r2SCAN meta-GGA predicts that TiVGaC [P6₃mc, no. 186] has an energy of formation of -0.72 eV per atom.
r2SCAN meta-GGA gives VCoB₃ [Cmcm, no. 63] an energy of formation of -0.60 eV per atom.
HSE06+D3 gives SbPO4 [P21/m] an energy of formation of -1.96 eV per atom.
r2SCAN meta-GGA predicts that CaAg₂Te₂ [P-3m1, no. 164] has an energy of formation of -0.82 eV per atom.
r2SCAN meta-GGA gives K₅AgI₄ [I4/m, no. 87] an energy of formation of -1.32 eV per atom.
r2SCAN meta-GGA gives MgCdO₂ [I4₁/amd, no. 141] an energy of formation of -2.03 eV per atom.
r2SCAN meta-GGA predicts that MgAl₂GeN₄ [Pmn2₁, no. 31] has an energy of formation of -1.18 eV per atom.
r2SCAN+D4 predicts that C2ONSF [Pca21] has an energy of formation of -0.50 eV per atom.
r2SCAN meta-GGA gives CsCl-type CaHg [Pm-3m] an energy of formation of -0.61 eV per atom. In the lab, it shows a formation enthalpy of -114 kJ/mol (298 K, Knudsen effusion mass spectrometry).
HSE06 hybrid DFT gives Ti3O3N2 [Cmcm] an energy of formation of -2.50 eV per atom.
r2SCAN+U predicts that CuFeO(PO4) [Pnma] has an energy of formation of -1.87 eV per atom.
r2SCAN meta-GGA predicts that SrWN₃ [P1, no. 1] has an energy of formation of -0.82 eV per atom.
r2SCAN+rVV10 predicts that SrMg2H6 [P4/mmm] has an energy of formation of -0.42 eV per atom.
r2SCAN meta-GGA gives Nb2AlB6 [P6/mmm] an energy of formation of -0.51 eV per atom.
r2SCAN meta-GGA predicts that Eu3InO [Pm-3m] has an energy of formation of -1.52 eV per atom.
r2SCAN+U gives CaLaFeWO₆ [Pc, no. 7] an energy of formation of -2.76 eV per atom.
r2SCAN meta-GGA gives Sc₄AuAl₃ [P4/mmm, no. 123] an energy of formation of -0.56 eV per atom.
r2SCAN meta-GGA gives TmMn6Sn6 [P6/mmm] an energy of formation of -0.18 eV per atom.
r2SCAN meta-GGA predicts that Sc₂MgH₂ [I4/mmm, no. 139] has an energy of formation of -0.47 eV per atom.
OFR2 gives W₇Cr [Im-3m, no. 229] an energy of formation of 0.05 eV per atom.
r2SCAN meta-GGA predicts that Tc₃Rh [P6₃/mmc, no. 194] has an energy of formation of -0.18 eV per atom.
r2SCAN meta-GGA gives La5Cu19P12 [P-62m] an energy of formation of -0.61 eV per atom.
r2SCAN meta-GGA gives CaIr3 [Pm-3m] an energy of formation of 0.04 eV per atom.
r2SCAN meta-GGA predicts that La₃Rh₂ [R-3, no. 148] has an energy of formation of -0.68 eV per atom.
r2SCAN+U+rVV10 gives V4O7 [P-1] an energy of formation of -2.51 eV per atom. In experiments on it, the formation enthalpy is -2657 kJ/mol (298 K).
r2SCAN meta-GGA gives MnP-type nickel germanide an energy of formation of -0.26 eV per atom.
r2SCAN meta-GGA gives Zr₃NbC₄ [R-3m, no. 166] an energy of formation of -0.92 eV per atom.
r2SCAN meta-GGA gives Y₂GaP [Cmcm, no. 63] an energy of formation of -1.31 eV per atom.
r2SCAN meta-GGA gives Bi2Ta3S6 [P63/mcm] an energy of formation of -1.02 eV per atom.
r2SCAN+rVV10 predicts that InSn2Sb [I-42d] has an energy of formation of 0.01 eV per atom.
r2SCAN meta-GGA predicts that PbMgGa₂N₄ [I-42m, no. 121] has an energy of formation of -0.29 eV per atom.
r2SCAN meta-GGA predicts that Sr₂SF₂ [P-3m1, no. 164] has an energy of formation of -3.50 eV per atom.